Computed values

hexagonal zirconium copper aluminum germanide (Zr$_{3}$CuAl$_{3}$Ge$_{2}$) (space group P-62m), neutral V$_{\mathrm{Al}}$, 27-atom cell by DFT-PBEsol => near-Fermi-level density of states (DOS, window half-width ≈ 0.4 eV) 0.530 states/eV per atom
orthorhombic Sc-Ti-Co compound ScTi$_{5}$Co$_{6}$ (space group Immm), neutral Sc$_{\mathrm{Co}}$ (next to 6 Co, 1 Sc and 7 Ti), 24-atom cell by DFT-PBEsol => near-Fermi-level density of states (DOS, window half-width ≈ 0.4 eV) 1.163 states/eV per atom, total magnetization of the cell 0.000 μ_B, maximum spin magnetic moment on a single atom 0.000 μ_B
CoCu5Sn6 (space group R-3) by DFT (r2SCAN) => near-Fermi-level density of states (DOS, window half-width ≈ 0.4 eV) 0.437 states/eV per atom
Zr5In3 (space group Cmmm) by HSE12 => near-Fermi-level density of states (DOS, window half-width ≈ 0.4 eV) 0.586 states/eV per atom, arithmetic mean of the Voigt and Reuss shear moduli 48.05 GPa, VRH-averaged elastic modulus E 124.0 GPa, VRH Poisson's ratio 0.290
G-phase Al$_{16}$Ni$_{7}$Ti$_{6}$, neutral Ni$_{\mathrm{Ti}}$, 29-atom cell by DFT (r2SCAN) => near-Fermi-level density of states (DOS, window half-width ≈ 0.4 eV) 0.467 states/eV per atom
hexagonal Sc-Ag-Zn compound ScAg$_{3}$Zn$_{2}$ (space group P6$_{3}$/mmc), Zr$_{\mathrm{Sc}}$, 1 in 6 by hybrid DFT (HSE06) => near-Fermi-level density of states (DOS, window half-width ≈ 0.4 eV) 0.434 states/eV per atom
cubic V-Ru-Zn compound VRu$_{2}$Zn (space group Fm-3m), neutral Vac$_{\mathrm{V}}$, 32-atom cell by DFT (r2SCAN) => near-Fermi-level density of states (DOS, window half-width ≈ 0.4 eV) 0.836 states/eV per atom
1T-PtSe$_{2}$ (space group P-3m1), Re$_{\mathrm{Pt}}$, 1 in 9 by rVV10 => near-Fermi-level density of states (DOS, window half-width ≈ 0.4 eV) 0.363 states/eV per atom, spin polarization P close to the Fermi level -17.31 %, total magnetization of the cell 2.468 μ_B, maximum spin magnetic moment on a single atom 1.533 μ_B
tetragonal Ni-Ga compound NiGa$_{5}$ (space group I4/mcm), Co$_{\mathrm{Ni}}$, 1 in 4 by DFT (r2SCAN) (remark: doubtful) => near-Fermi-level density of states (DOS, window half-width ≈ 0.4 eV) 0.293 states/eV per atom
rhombohedral La$_{2}$PTe (space group R3m), neutral Te$_{\mathrm{P}}$, 28-atom cell by DFT (LDA) => near-Fermi-level density of states (DOS, window half-width ≈ 0.4 eV) 0.513 states/eV per atom
tetragonal ordered WGe$_{0.25}$Si$_{1.75}$ (space group P4mm), Al$_{\mathrm{Si}}$ (site 4 of 5), 1 in 28 by r²SCAN+SOC => near-Fermi-level density of states (DOS, window half-width ≈ 0.4 eV) 0.160 states/eV per atom
hexagonal Ti-Cu-Al-Ga compound Ti$_{6}$CuAlGa (space group P-6) by DFT (LDA) => near-Fermi-level density of states (DOS, window half-width ≈ 0.4 eV) 1.189 states/eV per atom